Calculated properties

r²SCAN+rVV10 run on rubidium thallium cadmium bromide Rb3Tl3CdBr8 [R-3m] finished: electric field gradient Vzz at Rb = 2.86 ×10²¹ V/m², asymmetry parameter η of the Rb EFG tensor = 0.60, Rb quadrupolar coupling magnitude = 9.24 MHz, highest nuclear quadrupole resonance frequency of rubidium = 4.90 MHz, electric field gradient Vzz at Tl = 5.89 ×10²¹ V/m², asymmetry parameter η of the Tl EFG tensor = 0.70
r2SCAN run on Y-Mg-Co compound YMg2Co [Cmcm] finished: electric field gradient Vzz at Co = -2.65 ×10²¹ V/m², asymmetry parameter η of the Co EFG tensor = 0.20, Co quadrupolar coupling magnitude = 26.9 MHz, highest nuclear quadrupole resonance frequency of cobalt = 5.74 MHz
r2SCAN run on CoSbS [P213] finished: electric field gradient Vzz at Co = -2.17 ×10²¹ V/m², asymmetry parameter η of the Co EFG tensor = 0.00, Co quadrupolar coupling magnitude = 22.0 MHz, highest nuclear quadrupole resonance frequency of cobalt = 4.71 MHz, electric field gradient Vzz at Sb = 41.3 ×10²¹ V/m², asymmetry parameter η of the Sb EFG tensor = 0.00
r2SCAN run on Au14SbAs [Amm2] finished: electric field gradient Vzz at Sb = -1.98 ×10²¹ V/m², asymmetry parameter η of the Sb EFG tensor = 0.24, Sb quadrupolar coupling magnitude = 26.0 MHz, highest nuclear quadrupole resonance frequency of antimony = 7.72 MHz, electric field gradient Vzz at As = -5.77 ×10²¹ V/m², asymmetry parameter η of the As EFG tensor = 0.29
r2SCAN run on barium strontium germanide Ba2SrGe2 [P4/mbm] finished: electric field gradient Vzz at Ba = 10.6 ×10²¹ V/m², asymmetry parameter η of the Ba EFG tensor = 0.24, Ba quadrupolar coupling magnitude = 60.7 MHz, highest nuclear quadrupole resonance frequency of barium = 30.7 MHz, electric field gradient Vzz at Sr = 7.89 ×10²¹ V/m², asymmetry parameter η of the Sr EFG tensor = 0.00
r²SCAN+rVV10 run on cesium zirconium selenide Cs2ZrSe3 [Cmcm] finished: electric field gradient Vzz at Cs = -5.40 ×10²¹ V/m², asymmetry parameter η of the Cs EFG tensor = 0.94, Cs quadrupolar coupling magnitude = 0.448 MHz, highest nuclear quadrupole resonance frequency of cesium = 0.087 MHz, electric field gradient Vzz at Zr = 3.50 ×10²¹ V/m², asymmetry parameter η of the Zr EFG tensor = 0.83
r2SCAN run on La-Ag-Zn-Al compound LaAgZn2Al [Imm2] finished: electric field gradient Vzz at Al = 0.59 ×10²¹ V/m², asymmetry parameter η of the Al EFG tensor = 0.23, Al quadrupolar coupling magnitude = 2.11 MHz, highest nuclear quadrupole resonance frequency of aluminum = 0.626 MHz
r²SCAN+rVV10 run on barium lead magnesium telluride BaPbMgTe3 [P21/m] finished: electric field gradient Vzz at Ba = 4.02 ×10²¹ V/m², asymmetry parameter η of the Ba EFG tensor = 0.24, Ba quadrupolar coupling magnitude = 22.9 MHz, highest nuclear quadrupole resonance frequency of barium = 11.6 MHz, electric field gradient Vzz at Pb = -10.6 ×10²¹ V/m², asymmetry parameter η of the Pb EFG tensor = 0.27
r2SCAN run on actinium protactinium oxide AcPa9O20 [P-1] finished: electric field gradient Vzz at Ac = -4.20 ×10²¹ V/m², asymmetry parameter η of the Ac EFG tensor = 0.94
r2SCAN run on Y-Sn-Bi compound Y8Sn5Bi [I-4] finished: electric field gradient Vzz at Bi = 21.4 ×10²¹ V/m², asymmetry parameter η of the Bi EFG tensor = 0.00, Bi quadrupolar coupling magnitude = 219 MHz, highest nuclear quadrupole resonance frequency of bismuth = 36.5 MHz
r2SCAN run on Sr-Au-Al compound SrAu4Al2 [I4/mmm] finished: electric field gradient Vzz at Sr = 1.63 ×10²¹ V/m², asymmetry parameter η of the Sr EFG tensor = 0.00, Sr quadrupolar coupling magnitude = 12.0 MHz, highest nuclear quadrupole resonance frequency of strontium = 2.00 MHz, electric field gradient Vzz at Al = -0.42 ×10²¹ V/m², asymmetry parameter η of the Al EFG tensor = 0.00
r2SCAN run on Mg8Ag2Sn [Imm2] finished: electric field gradient Vzz at Ag = 2.37 ×10²¹ V/m², asymmetry parameter η of the Ag EFG tensor = 0.35, electric field gradient Vzz at Sn = 3.09 ×10²¹ V/m², asymmetry parameter η of the Sn EFG tensor = 0.50
r2SCAN run on barium copper arsenide BaCu6As4 [I4/mmm] finished: electric field gradient Vzz at Ba = -2.64 ×10²¹ V/m², asymmetry parameter η of the Ba EFG tensor = 0.00, Ba quadrupolar coupling magnitude = 15.1 MHz, highest nuclear quadrupole resonance frequency of barium = 7.54 MHz
r²SCAN+rVV10 run on C19H15NO5 [P-1] finished: electric field gradient Vzz at N = -6.73 ×10²¹ V/m², asymmetry parameter η of the N EFG tensor = 0.04, N quadrupolar coupling magnitude = 3.33 MHz, highest nuclear quadrupole resonance frequency of nitrogen = 2.53 MHz
r²SCAN+rVV10 run on Tl3Er2SbS6 [C2/m] finished: electric field gradient Vzz at Sb = -2.64 ×10²¹ V/m², asymmetry parameter η of the Sb EFG tensor = 0.00, Sb quadrupolar coupling magnitude = 34.7 MHz, highest nuclear quadrupole resonance frequency of antimony = 10.4 MHz
r²SCAN+rVV10 run on BaMgPd [Cmcm] finished: electric field gradient Vzz at Ba = 4.78 ×10²¹ V/m², asymmetry parameter η of the Ba EFG tensor = 0.11, Ba quadrupolar coupling magnitude = 27.3 MHz, highest nuclear quadrupole resonance frequency of barium = 13.7 MHz, electric field gradient Vzz at Mg = 0.07 ×10²¹ V/m², asymmetry parameter η of the Mg EFG tensor = 0.46
r2SCAN run on Ti-Pt-Al compound TiPtAl [P-62m] finished: electric field gradient Vzz at Ti = 1.41 ×10²¹ V/m², asymmetry parameter η of the Ti EFG tensor = 0.47, Ti quadrupolar coupling magnitude = 8.43 MHz, highest nuclear quadrupole resonance frequency of titanium = 1.77 MHz, electric field gradient Vzz at Al = 1.38 ×10²¹ V/m², asymmetry parameter η of the Al EFG tensor = 0.03
r²SCAN+U+rVV10 run on sodium thallium manganese bromide NaTl3Mn2Br9 [P-3m1] finished: electric field gradient Vzz at Na = -0.13 ×10²¹ V/m², asymmetry parameter η of the Na EFG tensor = 0.00, Na quadrupolar coupling magnitude = 0.318 MHz, highest nuclear quadrupole resonance frequency of sodium = 0.159 MHz, electric field gradient Vzz at Mn = 0.34 ×10²¹ V/m², asymmetry parameter η of the Mn EFG tensor = 0.00
r2SCAN run on LaSbO2Se [Cmcm] finished: electric field gradient Vzz at Se = 1.89 ×10²¹ V/m², asymmetry parameter η of the Se EFG tensor = 0.64
r2SCAN run on AcGaRuO6 [P-31c] finished: electric field gradient Vzz at Ru = -12.7 ×10²¹ V/m², asymmetry parameter η of the Ru EFG tensor = 0.14, Ru quadrupolar coupling magnitude = 141 MHz, highest nuclear quadrupole resonance frequency of ruthenium = 42.2 MHz, electric field gradient Vzz at O = 6.56 ×10²¹ V/m², asymmetry parameter η of the O EFG tensor = 0.30
r²SCAN+rVV10 run on K2Cr2AsSe6 [C2/m] finished: electric field gradient Vzz at K = -2.22 ×10²¹ V/m², asymmetry parameter η of the K EFG tensor = 0.14, K quadrupolar coupling magnitude = 3.24 MHz, highest nuclear quadrupole resonance frequency of potassium = 1.62 MHz, electric field gradient Vzz at Cr = 0.83 ×10²¹ V/m², asymmetry parameter η of the Cr EFG tensor = 0.04
r2SCAN run on cryolite-type Na3ScF6 finished: electric field gradient Vzz at Sc = 0.91 ×10²¹ V/m², asymmetry parameter η of the Sc EFG tensor = 0.88, Sc quadrupolar coupling magnitude = 4.83 MHz, highest nuclear quadrupole resonance frequency of scandium = 0.949 MHz
r2SCAN run on La-Ir-Ga compound La6IrGa2 [Amm2] finished: electric field gradient Vzz at Ga = -0.91 ×10²¹ V/m², asymmetry parameter η of the Ga EFG tensor = 0.66, Ga quadrupolar coupling magnitude = 3.78 MHz, highest nuclear quadrupole resonance frequency of gallium = 2.02 MHz
r2SCAN run on ZrAg3In [Cmcm] finished: electric field gradient Vzz at Zr = 3.00 ×10²¹ V/m², asymmetry parameter η of the Zr EFG tensor = 0.11, Zr quadrupolar coupling magnitude = 12.7 MHz, highest nuclear quadrupole resonance frequency of zirconium = 3.82 MHz, electric field gradient Vzz at In = 11.6 ×10²¹ V/m², asymmetry parameter η of the In EFG tensor = 0.14
r²SCAN+U run on CuCo2Fe3(PO4)6 [P1] finished: electric field gradient Vzz at Cu = 1.55 ×10²¹ V/m², asymmetry parameter η of the Cu EFG tensor = 0.50, Cu quadrupolar coupling magnitude = 8.24 MHz, highest nuclear quadrupole resonance frequency of copper = 4.29 MHz
r²SCAN+rVV10 run on potassium lanthanum magnesium sulfide KLaMgS3 [Pnma] finished: electric field gradient Vzz at K = 0.55 ×10²¹ V/m², asymmetry parameter η of the K EFG tensor = 0.29, K quadrupolar coupling magnitude = 0.801 MHz, highest nuclear quadrupole resonance frequency of potassium = 0.406 MHz, electric field gradient Vzz at La = 6.70 ×10²¹ V/m², asymmetry parameter η of the La EFG tensor = 0.64
r²SCAN+U+rVV10 run on Ti2I3Cl [Pmn21] finished: electric field gradient Vzz at Cl = -3.25 ×10²¹ V/m², asymmetry parameter η of the Cl EFG tensor = 0.48, Cl quadrupolar coupling magnitude = 6.42 MHz, highest nuclear quadrupole resonance frequency of chlorine = 3.33 MHz
r2SCAN run on manganese nickel germanide Mn2Ni3Ge [R-3m] finished: electric field gradient Vzz at Mn = -2.01 ×10²¹ V/m², asymmetry parameter η of the Mn EFG tensor = 0.00, Mn quadrupolar coupling magnitude = 16.1 MHz, highest nuclear quadrupole resonance frequency of manganese = 4.82 MHz, electric field gradient Vzz at Ni = -3.63 ×10²¹ V/m², asymmetry parameter η of the Ni EFG tensor = 0.56
r²SCAN+rVV10 run on cesium gold selenide CsAuSe2 [Cmcm] finished: electric field gradient Vzz at Cs = -6.99 ×10²¹ V/m², asymmetry parameter η of the Cs EFG tensor = 0.76, Cs quadrupolar coupling magnitude = 0.580 MHz, highest nuclear quadrupole resonance frequency of cesium = 0.117 MHz, electric field gradient Vzz at Se = -38.9 ×10²¹ V/m², asymmetry parameter η of the Se EFG tensor = 0.11
r²SCAN+rVV10 run on thallium gallium protactinium chloride TlGaPaCl6 [P-31c] finished: electric field gradient Vzz at Tl = 3.91 ×10²¹ V/m², asymmetry parameter η of the Tl EFG tensor = 0.00, electric field gradient Vzz at Ga = 0.74 ×10²¹ V/m², asymmetry parameter η of the Ga EFG tensor = 0.00, Ga quadrupolar coupling magnitude = 3.06 MHz, highest nuclear quadrupole resonance frequency of gallium = 1.53 MHz
r2SCAN run on Eu-Mg-Zn compound EuMgZn [P-62m] finished: electric field gradient Vzz at Eu = 3.34 ×10²¹ V/m², asymmetry parameter η of the Eu EFG tensor = 0.62, Eu quadrupolar coupling magnitude = 72.9 MHz, highest nuclear quadrupole resonance frequency of europium = 20.5 MHz, electric field gradient Vzz at Mg = -0.30 ×10²¹ V/m², asymmetry parameter η of the Mg EFG tensor = 0.73
r2SCAN run on NaIrO3 [Cmcm] finished: electric field gradient Vzz at Na = 0.42 ×10²¹ V/m², asymmetry parameter η of the Na EFG tensor = 0.15, Na quadrupolar coupling magnitude = 1.05 MHz, highest nuclear quadrupole resonance frequency of sodium = 0.526 MHz